crystal, case, method, Ge-Si bond distance (bond to the leaving group) [Å], absolute value of the imaginary frequency [cm⁻¹], forming Ge–F bond distance [Å], angle θ between the incipient bond and the bond to the leaving group (LG) [degrees]
the transition state in the aqueous cleavage of the Ge-Si bond of Ge(OSiH3)3-SiH3 (a cluster model of SiGe under its native oxide) by HF, "3 further explicit waters, etchant at 1 mol/L, direct path with no adduct; at this point: Ge-F forms, Ge-Si breaks and 4 H transfers", B3LYP-D4/C-PCM, 2.620, 1244, 1.888, 79